Simulation summary

At the r2SCAN level, an extra Ta atom in amorphous Cu50Zr50 (relaxed from the largest voids, mean over sites) (remark: a learned potential made the glass) shows an on-site magnetic moment of tantalum in its relaxed configuration of 0 μ_B and a first-neighbour distance of the Ta atom at its local energy minimum of 2.56 angstrom.